DFT results

[rev-vdW-DF2] CH3CH(CH3)NCCH3 on the Ni/Si-terminated (111) surface of NiSi: smallest bond length between C of the adsorbate and Si of the surface = 1.91 Å, smallest bond length between N of the adsorbate and Si of the surface = 1.86 Å, longest C–C bond in the adsorbed species = 1.53 Å, longest C-N bond length in the adsorbate = 1.49 Å